Computed values

Crystal & Space group & Case & Method & Remark & E_vac − E_CBM [eV] \\
\hline
Hf1 S4 Sn1 & - & two-dimensional (2D) nanosheet & TASK & - & 5.32 \\
BaTa2O6 & C2/m & (110) surface, 14.3 Å film & HISS+SOC & - & 1.74 \\
cesium silver bismuth chloride & No. 87 & (100) surface, t_film = 11.3 Å & PBEsol & - & 4.20 \\
Ga1 Ge1 Mg2 & No. 11 & (010) surface, t_film = 4.0 Å & r2SCAN & - & 3.87 \\
Cd4 Se2 Te3 Zn1 & No. 44 & (010) surface, t_film = 8.8 Å & PBEsol & - & 4.04 \\
strontium tellurate & No. 15 & (001) surface, t_film = 8.2 Å & LDA & - & 4.81 \\
Br1 Cs1 O4 & No. 141 & (001) surface, t_film = 14.8 Å & BLYP & - & 3.38 \\
S6 Ti1 Zr2 & No. 12 & two-dimensional (2D) nanosheet, 2-layer-thick film & LDA & - & 5.84 \\
ScBiO3 & P21/c & (001) surface, 11.3 Å film & r2SCAN+rVV10 & - & 2.37 \\
Bi1 Ga1 In2 S6 & No. 11 & (010) surface, t_film = 5.7 Å & r2SCAN & - & 4.36 \\
Ag1 Cl5 Na4 & No. 166 & (112̄0) surface, t_film = 4.0 Å & BLYP & - & 2.01 \\
Cu1 O1 S1 Sc1 & No. 129 & (101) surface, t_film = 9.9 Å & r2SCAN & - & 3.00 \\
As2 Ge2 K1 Na1 & No. 156 & (112̄0) surface, t_film = 3.8 Å & r2SCAN & - & 2.18 \\
hafnium disulphide & No. 166 & two-dimensional (2D) nanosheet, 3-layer-thick film & HSEsol & - & 5.14 \\
RaAg2SnS4 & I222 & (010) surface, 10.8 Å film & SCAN+rVV10 & - & 4.09 \\
Pd1 Rb2 S1 Se1 & No. 44 & (100) surface, t_film = 3.7 Å & HSE06 & - & 2.70 \\
ordered In₀.₂₅Ga₀.₇₅Se & No. 8 & two-dimensional (2D) nanosheet, 2-layer-thick film & HISS & doubtful & 3.88 \\
MgVO3 & Cmcm & (110) surface, 14.0 Å film & r2SCAN & - & 3.11 \\
Tl2O & R-3m & sheet, 1 layer & rev-vdW-DF2 & - & 4.00 \\
C1 Ge4 Sn1 & No. 119 & (100) surface, 5.7 Å thick hydrogen-passivated film & r2SCAN & - & 3.93 \\
Cd3 Mg1 S3 Se1 & No. 156 & (112̄0) surface, t_film = 4.1 Å & PBEsol & - & 3.68 \\
In2 Sb4 Sn1 Zn1 & No. 121 & (100) surface, t_film = 12.8 Å & LDA & - & 4.48 \\
clinopyroxene CaZnGe₂O₆ & No. 15 & (001) surface, t_film = 5.2 Å & HISS & - & 3.15 \\
As1 Ca2 Cd1 Sb1 & No. 36 & (100) surface, t_film = 6.6 Å & TASK & - & 2.70 \\
Cs4 O4 Pt1 & No. 12 & (010) surface, t_film = 6.6 Å & SG4 & - & 1.34 \\
Al1 Ga4 N2 P3 & No. 160 & (112̄0) surface, t_film = 3.6 Å & SCAN+rVV10 & - & 3.36 \\
Ac1 Se2 Tl1 & No. 166 & (112̄0) surface, t_film = 4.5 Å & r2SCAN & - & 2.19 \\
Mo1 S7 Se3 W4 & No. 8 & two-dimensional (2D) nanosheet, layer count 1 & rVV10 & doubtful & 4.12 \\
TlSe-type KInS₂ & No. 140 & (100) surface, t_film = 15.4 Å & PBEsol & - & 3.75 \\
barium zincate & No. 33 & (100) surface, t_film = 12.6 Å & optB88-vdW & - & 1.34 \\
indium sulphide & No. 167 & (112̄0) surface, t_film = 6.6 Å & optPBE-vdW & - & 5.59 \\
Ba3Se2Po & P-3m1 & (10-10) surface, 12.3 Å film & HISS+SOC & - & 2.50 \\